1. FeRh4Zn2Sn (#123): PBEsol density 10.71 g/cm3, mean distance to the closest neighbouring atom 2.609 Å, unit cell dimension a 4.281 Å, unit cell dimension c 6.064 Å, ⟨d⟩ from the Rh site to its 14 NNs 2.797 Å